Computed values

r²SCAN+rVV10 run on 4-atom Ni cluster on hydroxylated monoclinic HfO₂(1̄11), with 2.3 terminal OH and 2.3 bridging OH per nm², lowest heaped or upright form finished: min. d(Ni–Ni), intracluster = 2.22 Å, minimum distance to surface O atoms = 1.88 Å, qB(cluster) = 0.25 e, cluster net spin magnetic moment from Hirshfeld analysis = 2.3 μ_B, adhesion energy from a single-point free-cluster reference at the supported geometry (positive if bound) = 4.93 eV
r²SCAN+rVV10 run on cluster of 2 nickel atoms on the bare (001) face of C54 TiSi₂, lowest form found, including any reaction with the surface (remark: it reacts with the surface, and a lower structure may well be missing; the thin slab distorts; the surface is metastable, as it has a lower form) finished: min. d(Ni–Ni), intracluster = 2.39 Å, minimum distance to surface Si atoms = 2.10 Å, qB(cluster) = -1.76 e, cluster net spin magnetic moment from Hirshfeld analysis = 0.0 μ_B, adhesion energy from a single-point free-cluster reference at the supported geometry (positive if bound) = 9.48 eV